Q: What does HSE06-D3(BJ)//r²SCAN+rVV10 give for the ligand transfer Cl* + HI → I* + HCl, which hands I to a top Cu atom (originally bonded to 3 Cl) on CuCl(110) (1.60 nm² cell) (remark: r2SCAN+rVV10 missed its lab check on barriers; a lower path may exist; includes a rearrangement after desorption; the whole slab distorted, so it may not be the real surface)?
A: The E_a,overall (largest rise from any state to a later one, incl. desorption) is 0.37 eV.

Task: estimate the r²SCAN + harmonic transition-state theory result for an As DB [one Al, one Ga, one In back-bonded] near the Al2O3/As-terminated In0.5Ga0.5As(001) interface (1.0 Å into the In0.5Ga0.5As from interface 2, the lower As-terminated (001) face of In0.5Ga0.5As against Al2O3, total charge 0, reaction: As-H + NH3 → As-NH2 + H2) (remark: one path at one site in one model; only H's modes are counted, with one too many at the saddle; no tunnelling; not checked against measurements).
Answer: KIE (k_H/k_D) of the forward reaction at 125 °C 1.7, KIE (k_H/k_D) of the forward reaction at 400 °C 1.3, KIE (k_H/k_D) of the reverse reaction at 125 °C 0.8 and KIE (k_H/k_D) of the reverse reaction at 400 °C 1.0

Q: What does DFT (r2SCAN) give for an O atom (bonded to 2 In and 1 Ga; to 2 In, 1 Ga and 1 Zn without the defect; 3.30 Å from the defect) at an O vacancy with one H 3.9 Å away (charge -1; as H on metal; the missing O was bonded to 2 In and 1 Ga; the metals nearest to the vacant site are In at 1.6 Å, In at 2.0 Å, In at 2.9 Å, In at 3.5 Å and Ga at 3.5 Å) in amorphous InGaZnO4 of low density (5.24 g/cm³) (remark: such values missed their lab check; a learned potential made the glass; metals trap two of the electrons, and in HSE06 such forms are almost never as stable as charge +1)?
A: The ¹⁷O QCC (C_Q) is 2.82 MHz and the asymmetry η_Q of the quadrupole coupling tensor is 0.85.

Task: estimate the DD-PBE0 on HSE06 geometries result for Sc(Al)–B(Al) in w-AlN (charge -1, spin 1/2, about C1 symmetry, nucleus: Al with 4 N at 1.88 to 1.90 Å, 5.31 Å from the atom with the most spin).
Answer: local spin population from Voronoi analysis 0.014 electrons

Task: estimate the HSE06 (relaxed in HSE06) result for V_O in a-In-Sn-O (In:Sn = 9:1) (site-averaged, E_F at the CBM, relative to ½O2) (remark: a learned potential made the glass; not checked against measurements).
Answer: defect formation energy E^f[X^q] for q = +2 1.69 eV

Q: What does PBEsol + a Boltzmann size-effect model give for hexagonal Laves phase YOs2 (J ∥ [-12-10] on (10-11), single crystal, Fuchs-Sondheimer-type diffuse surfaces with p = 0) (remark: not checked against measurements; its bulk resistivity comes from a calculation that missed its lab check; the phonons aren't converged; the lattice has imaginary phonons at 295 K in one or more functionals; the mean free path is too short for Boltzmann transport to be reliable)?
A: The resistivity of a 5 nm wide square wire at 295 K is 110 μΩ-cm, the resistivity of a 10 nm wide square wire at 295 K is 97.8 μΩ-cm and the resistivity of a 20 nm wide square wire at 295 K is 91.9 μΩ-cm.

Q: What does r²SCAN+rVV10 give for a surface O atom (bonded to 2 Zn, and to Cl of the adsorbate; level with the adsorbate-free surface's top heavy atom) beside reacted ClF3 (split into ClF2 (on O and Zn) and F (on Zn)) on pristine wurtzite ZnO(10-10) (adsorbate coverage of 0.75 per nm²) (remark: other products may be lower)?
A: The minimum O–Zn bond length is 2.10 Å, the longest O–Zn bond length is 2.13 Å and the O–Cl bond length to the adsorbate is 1.56 Å.

Task: estimate the DD-PBE0 on HSE06 geometries result for N(O)–Ga(Al) in α-Al2O3 (charge 0, spin 1/2, about C1 symmetry, nucleus: Al with 5 O at 1.86 to 2.00 Å and 1 N at 1.89 Å, 1.89 Å from the atom with the most spin) (remark: the isotropic part lacks core polarization).
Answer: ²⁷Al isotropic hyperfine coupling constant -22.7 MHz and ²⁷Al anisotropic hyperfine constant b (A∥ = a + 2b) 1.48 MHz